{"formula": "the reaction BHOC(CH3)(CHC(CH3)(O))* → BOC(CH3)(CHC(CH3)(O))* + H* on Ru(0001)", "xc": "rev-vdW-DF2", "remark": "not checked against measurements", "energy of reaction with all species adsorbed separately [eV]": 0.05}
{"formula": "clean Mo(110) surface", "case": "reaction Hthd → thd* + H* (by O-H scission; Hthd = 2,2,6,6-tetramethyl-3,5-heptanedione (enol)), 1.54 nm² supercell", "xc": "rev-vdW-DF2//r2SCAN+rVV10", "remark": "not checked against measurements", "energy of the adsorbed products relative to the separated reactants [eV]": -4.02}